{"formula": "TiN", "sg": "Fm-3m", "case": "tensile loading in the [111] direction, uniaxial stress state", "xc": "DFT (r2SCAN)", "length of the most stretched Ti–N bond at 12.5% tensile strain [Å]": 2.176, "length of the most stretched Ti–N bond at 15% tensile strain [Å]": 2.191}